crystal; symmetry; method; elastic stiffness coefficient c33 [GPa]; elastic stiffness coefficient c44 [GPa]; maximum zone-centre phonon frequency ω_max of the modelled cell [cm⁻¹]; Poisson's ratio (Hill); isotropic aggregate V_P [km s⁻¹]; transverse sound velocity v_t of the polycrystalline aggregate [km s⁻¹]
InAg2TlCl6; R-3; DFT (PBEsol); 18.86; 6.07; 255.0; 0.326; 2.480; 1.261